Computed values

crystal, space group, functional, remark, E_form [eV atom⁻¹], measured
ordered In0.25Al0.75N, P3m1, PET-OMat-S (machine-learned potential), -, -1.00, -
Na4BaS2I2, P4/mmm, PBE+D3, doubtful: it includes the strain energy of another functional's geometry, -1.43, -
3C-SiC, -, TPSS, doubtful: it includes the strain energy of another functional's geometry, -0.37, "formation enthalpy = -62.7 kJ/mol (3C, 298 K)"
Sc6AlInN8, Cm, PET-MAD-S 1.6 (machine-learned potential), -, -1.80, -